DFT results

Q: What does r²SCAN+rVV10 give for the reaction [C2H3O2]* + HfCpCl3 → Cl* + [C2H3O2]Hf(C5H5)Cl2 (HfCpCl3 = trichloro(cyclopentadienyl)hafnium) at a full inhibitor layer of acetic acid (bound by AcOH + NH2* → C2H3O2* + NH3; 4.3 per nm²) on amorphous Si3N4 film surface with NH2 and NH site densities of 4.3 and 4.3 nm⁻², respectively (1.16 nm² cell) (remark: not checked against measurements; from a constrained structure, not a true saddle; its edge-sharing tetrahedra may be unusually reactive; one patch of a glass that a learned potential made; the slab has a lower form; the true top may be higher)?
A: The TS energy relative to separated reactants is 0.38 eV and the reaction barrier from the adsorbed state is 1.39 eV.